DFT results

Compound; Space group; Theory; Static permittivity εs in the screened Coulomb potential of a point charge
CuZn2GaTe4; I-42m; r2SCAN+rVV10; 11.5
orthorhombic Ca₃PbTe₄; Cmmm; r2SCAN+rVV10; 17.5
ScInS3; Cmc21; DFT-r2SCAN; 11.4
orthorhombic KCu₂NbSe₄; Ama2; DFT-r2SCAN; 11.7